Tl2Si2O5 [Fm-3m]
functional: HSE06
magnetic moment: 0.0 μB/atom

Sc4WRu5 [P4/m]
functional: r²SCAN
magnetic moment: 0.0 μB/atom

rhombohedral AlAgS2 [R-3m]
functional: r2SCAN+rVV10
magnetic moment: 0.0 μB/atom

monoclinic SnIn3PtIr5S4 [P2]
functional: HSE06
magnetic moment: 0.0 μB/atom

monoclinic AlSc12Se16 [P2/m]
functional: r²SCAN
magnetic moment: 0.0 μB/atom

orthorhombic Lu2SeS2 [Pbcn]
functional: r2SCAN+rVV10
magnetic moment: 0.0 μB/atom

rhombohedral YRbO2 [R-3m]
functional: r²SCAN
magnetic moment: 0.0 μB/atom

monoclinic VKTe2 [C2/m]
functional: r2SCAN+rVV10
remark: the magnetic order is undecided
magnetic moment: 0.5 μB/atom

rhombohedral Mn3Pb2O8 [R-3m]
functional: r2SCAN+U+rVV10
magnetic moment: 0.7 μB/atom

triclinic Cd7NiSi8As12P4 [P1]
functional: B3LYP
magnetic moment: 0.0 μB/atom

cubic PdGe4O4 [F-43m]
functional: r2SCAN+rVV10
magnetic moment: 0.0 μB/atom

hexagonal Rh [P-62m]
functional: r²SCAN
magnetic moment: 0.0 μB/atom

tetragonal TlAu6Pd [I4/mmm]
functional: r²SCAN
magnetic moment: 0.0 μB/atom

triclinic KMg6AlGe3O14HF [P-1]
functional: r²SCAN
magnetic moment: 0.0 μB/atom

orthorhombic RuCoP2 [Pmn2_1]
functional: r²SCAN
magnetic moment: 0.0 μB/atom

tetragonal PbLi2O2 [I4/mmm]
functional: r²SCAN
magnetic moment: 0.0 μB/atom